Simulation summary

| Compound | Symmetry | Case | Theory | Remark | Result |
|---|---|---|---|---|---|
| amorphous Ir24Ta36N40 | - | melt-quenched | DFT (PBEsol) | its elements have begun to separate, so it may depend on the cell's size; a learned potential made the glass | density 14.3 g/cc |
| solid Rh(C12H21Si)(C5H11Si)2 (C12H21Si has SMILES Cc1c(C)c([Si](C)(C)C)[c-](C)c1C, C5H11Si has SMILES [CH-]=C[Si](C)(C)C) | - | crystallizing as discrete molecules in P212121, with Z = 4 for the primitive cell | rev-vdW-DF2 | - | density 1.287 g/cc; shortest lattice parameter 9.871 Å; lattice constant along the cell axis of intermediate length 12.704 Å; maximum cell length 20.362 Å |
| Mo48N12O40 in the amorphous state | - | amorphized by a melt-quench cycle | DFT (PBEsol) | a learned potential made the glass | density 7.49 g/cc |
| monoclinic (P21/c) ZrO2 with Zn on 6.25% of the cation sites and W on 6.25% of the cation sites | - | stress-free, one quasi-random Zr28Zn2W2O64 cell | r2SCAN+rVV10 | - | density 6.107 g/cc; effective polar optical phonon frequency 336 cm⁻¹ |
| solid Lu(C13H32N3Si2)(hmds)2 (C13H32N3Si2 has SMILES CC(C)N=C([N-]C(C)C)N([Si](C)(C)C)[Si](C)(C)C) | - | hypothetical molecular crystal isostructural with its cerium counterpart, space group P21/c, 4 formula units per primitive cell | rev-vdW-DF2 | - | density 1.325 g/cc; lattice repeat distance along the unique axis 17.458 Å |
| hexagonal C1 W1 | P-6m2 | F randomly substituted for C, 2.9 defects per 100 lattice sites, i.e. 6% of the C sublattice | DFT (PBEsol) | - | density 15.7 g/cc; (V − V_perfect)/V_perfect at equal number of lattice sites (uncertainty ≥ 0.5 pp) 0.9 % |
| solid Cr(tmeda)(BH4)2 | - | molecular crystal, space group C2/c, Z = 2 in the primitive cell | rev-vdW-DF2 | - | density 1.159 g/cc; lattice repeat distance along the unique axis 15.699 Å; lowest non-acoustic phonon frequency at the Gamma point 36 cm⁻¹ |
| solid Re(C10H8N)(CO)3 (C10H8N has SMILES C1=C[N-]C(=C2C=CC=C2)C=C1) | - | molecular crystal, space group P21/c, Z = 4 in the primitive cell | rev-vdW-DF2 | - | density 2.336 g/cc; lattice repeat distance along the unique axis 8.283 Å; lowest non-acoustic phonon frequency at the Gamma point 25 cm⁻¹ |
| wurtzite-structure ZnO containing 16.7 at.% sodium and 16.7 at.% indium relative to total cations | - | unstressed, disorder represented by a single Zn32Na8In8O48 quasirandom cell | r2SCAN+rVV10 | - | density 5.378 g/cc |
| solid Os(C16H20) (C16H20 has SMILES CC(C)(c1ccc[cH-]1)C(C)(C)c1ccc[cH-]1) | - | hypothetical molecular crystal isostructural with its ruthenium counterpart, space group P21/c, 12 formula units per primitive cell | rev-vdW-DF2 | - | density 2.122 g/cc; lattice repeat distance along the unique axis 32.518 Å |
| tetragonal Al2 Cu1 | I4/mcm | B atoms randomly occupying interstitial sites, N_defects/N_sites = 11.9/100 | DFT (PBEsol) | the interstitials may not be on their most stable site | density 4.36 g/cc; (V − V_perfect)/V_perfect at equal number of lattice sites (uncertainty ≥ 0.5 pp) 6.5 % |
| Ta36Si54C10 in the amorphous state | - | amorphized by a melt-quench cycle | DFT (PBEsol) | some light atoms bonded to each other; a learned potential made the glass | density 9.17 g/cc |
| Pca21 La:HfO2 (6.25% La on the cation sublattice, 1.56% compensating V_O on the O sublattice, dopants filling adjacent (001) cation planes in sequence) | - | Hf30La2O63 cell at its equilibrium lattice parameters | r2SCAN+rVV10 | - | density 10.234 g/cc; effective polar optical phonon frequency 297 cm⁻¹ |
| P42/nmc tetragonal HfO2 containing 3.12% strontium and 6.25% niobium on the metal sites | - | unstressed, disorder represented by a single Hf29Nb2SrO64 quasirandom cell | r2SCAN+rVV10 | the tetragonal cell is distorted, and is tetragonal only on average | density 10.094 g/cc; effective polar optical phonon frequency 259 cm⁻¹ |
| wurtzite-structure AlN containing 12.5 at.% strontium and 12.5 at.% hafnium relative to total cations | - | unstressed, disorder represented by a single Al36Sr6Hf6N48 quasirandom cell | r2SCAN+rVV10 | - | density 4.686 g/cc; effective polar phonon frequency perpendicular to the c axis 553 cm⁻¹; effective polar phonon frequency parallel to c 502 cm⁻¹ |
| cubic Mo | Im-3m | Zr randomly substituted for Mo, N_defects/N_sites = 3.0/100 | DFT (PBEsol) | - | density 10.4 g/cc; (V − V_perfect)/V_perfect at equal number of lattice sites (uncertainty ≥ 0.5 pp) 0.9 % |
| solid Ir(C10H16)(C5Me5) (C10H16 has SMILES CC1=C(C)C(C)C(C)=C1C) | - | molecular crystal, space group Pbca, 8 formula units per primitive cell, hypothetical packing copied from the Rh analogue | rev-vdW-DF2 | - | density 1.678 g/cc; shortest lattice parameter 10.510 Å; lattice constant along the cell axis of intermediate length 14.855 Å; maximum cell length 23.506 Å |
| cubic Ir | Fm-3m | Pt randomly substituted for Ir, N_defects/N_sites = 25.0/100 | DFT (PBEsol) | - | density 22.4 g/cc; (V − V_perfect)/V_perfect at equal number of lattice sites (uncertainty ≥ 0.5 pp) 1.7 % |
| polar orthorhombic (Pca21) Hf0.5Zr0.5O2 with La on 6.25% of the cation sites and W on 3.12% of the cation sites | - | stress-free, one quasi-random Zr15Hf14La2WO64 cell | r2SCAN+rVV10 | - | density 8.111 g/cc; effective polar optical phonon frequency 290 cm⁻¹ |
| solid Ti(C11H19N2)3(C2H2N3) (C11H19N2 has SMILES CC(C)(C)c1cc(C(C)(C)C)[n-]n1, C2H2N3 has SMILES c1nc[n-]n1) | - | molecular crystal, space group P21/c, Z = 4 in the primitive cell | rev-vdW-DF2 | - | density 1.150 g/cc; lattice repeat distance along the unique axis 19.067 Å |
| Hf0.5Zr0.5O2 in the monoclinic P21/c phase with cation-site fractions of 6.25% Gd and 3.12% Si and a compensating O-site vacancy fraction of 1.56% | - | unstressed, disorder represented by a single Zr15Hf14Gd2SiO63 quasirandom cell | r2SCAN+rVV10 | - | density 7.691 g/cc; effective polar optical phonon frequency 341 cm⁻¹ |
| Mo72Si18N10 in the amorphous state | - | amorphized by a melt-quench cycle | DFT (PBEsol) | a learned potential made the glass | density 8.89 g/cc |
| solid Os(C7H7O)(C5H5) (C7H7O has SMILES CC([O-])=C1C=CC=C1) | - | hypothetical molecular crystal isostructural with its ruthenium counterpart, space group P21/c, 4 formula units per primitive cell | rev-vdW-DF2 | - | density 2.490 g/cc; lattice repeat distance along the unique axis 13.493 Å; lowest non-acoustic phonon frequency at the Gamma point 11 cm⁻¹ |
| wurtzite-structure GaN containing 8.33 at.% magnesium and 8.33 at.% silicon relative to total cations | - | film orientation (0001), +2% biaxial strain, Ga40Mg4Si4N48 simulation cell, one quasi-random structure | r2SCAN+rVV10 | - | density 5.495 g/cc; effective polar phonon frequency perpendicular to the c axis 521 cm⁻¹; effective polar phonon frequency parallel to c 515 cm⁻¹ |
| tetragonal Al3 Ti1 | I4/mmm | antisite mixing between the sublattices, D0₂₂, long-range order parameter S = 0.75 (S = 1 fully ordered, S = 0 random), ferromagnetic starting moments | DFT (PBEsol) | relaxed without spin | density 3.38 g/cc; (V − V_perfect)/V_perfect at equal number of lattice sites (uncertainty ≥ 0.5 pp) 1.4 % |
| HfO2:Y (Pca2₁, 12.5% cation-site substitution, 3.12% of O sites vacant for charge balance) | - | film orientation (001), +2% biaxial strain, Hf28Y4O62 simulation cell, one quasi-random structure | r2SCAN+rVV10 | - | density 9.456 g/cc; effective polar optical phonon frequency 274 cm⁻¹ |
| monoclinic (P21/c) ZrO2 in which Ce takes 12.5% of the metal sites by successively filling neighbouring metal planes normal to the a axis of the polar structure | - | Zr28Ce4O64 cell at its equilibrium lattice parameters | r2SCAN+rVV10 | - | density 5.983 g/cc; effective polar optical phonon frequency 332 cm⁻¹ |
| cubic N1 Zr1 | Fm-3m | W randomly substituted for Zr, 12.0 defects per 100 lattice sites, i.e. 24% of the Zr sublattice | DFT (PBEsol) | - | density 9.35 g/cc; (V − V_perfect)/V_perfect at equal number of lattice sites (uncertainty ≥ 0.5 pp) -4.2 % |
| solid Y(thd)3(bipy) | - | molecular crystal, space group P-1, 2 formula units per primitive cell, hypothetical packing copied from the Dy analogue | rev-vdW-DF2 | - | density 1.244 g/cc; lowest non-acoustic phonon frequency at the Gamma point 28 cm⁻¹ |
| Ti45W30N25 in the amorphous state | - | amorphized by a melt-quench cycle | DFT (PBEsol) | its elements have begun to separate, so it may depend on the cell's size; a learned potential made the glass | density 9.94 g/cc |
| solid Ta(C5H7N2)5 (C5H7N2 has SMILES Cc1cc(C)[n-]n1) | - | molecular crystal, space group P21/c, Z = 4 in the primitive cell | rev-vdW-DF2 | - | density 1.540 g/cc; lattice repeat distance along the unique axis 13.543 Å |